Calculated properties

| compound | space group | method | remark | net magnetic moment μ [Bohr magnetons per atom] |
|---|---|---|---|---|
| C15 ScCo₂ | - | AM05 | - | 0.0 |
| V₂GeC MAX phase | - | r2SCAN+rVV10 | - | 0.0 |
| NaMnF₃ | Pnma | vdW-DF2 | in its own antiferromagnetic order | 0.0 |
| half-Heusler TiNiSb | - | PBE+D3 | - | 0.0 |
| rocksalt CrN | Fm-3m | RPBE | in its own antiferromagnetic order | 0.0 |
| pyrite-type NiS2 | Pa-3 | optB86b-vdW | in its own antiferromagnetic order | 0.0 |
| B2 LuPd | - | DFT-HSE06 | - | 0.1 |
| C15 HfZn2 | Fd-3m | RPBE | - | 0.3 |